Simulation summary

potarite (PdHg) (space group P4/mmm), (101) surface
functional: RPBE
dissociative adsorption barrier of gas-phase H₂ (RPBE): 0.55 eV
RPBE transition-state energy for H₂ dissociation: 0.55 eV
final-state energy E_FS for H₂ dissociation (adjacent fragments, RPBE): 0.24 eV